r2SCAN+rVV10 run on bare Ru(0001), bis(acetylacetonato)dicarbonylruthenium adsorbed on a full inhibitor layer of acetic acid (bound by AcOH → C2H3O2* + ½ H2; 7.6 per nm²), less one molecule per cell,, 1.57 nm² cell finished: shortest distance from the molecule's H to an inhibitor's O = 2.12 Å, height of the precursor's Ru above the undisturbed layer's top heavy atom = 3.4 Å, net Bader charge of the adsorbed molecule = -0.01 e
r2SCAN+rVV10 run on amorphous SiO2 with 4.1 OH/nm², tricarbonyl(trimethylenemethane)ruthenium adsorbed on a full inhibitor layer of benzoic acid (bound by PhCOOH + OH* → C7H5O2* + H2O; 3.4 per nm²), less one molecule per cell,, 1.45 nm² of surface per supercell (remark: one patch of a glass that a learned potential made; the slab has a lower form) finished: shortest distance from the molecule's H to an inhibitor's O = 2.39 Å, height of the precursor's Ru above the undisturbed layer's top heavy atom = -0.8 Å, net Bader charge of the adsorbed molecule = -0.01 e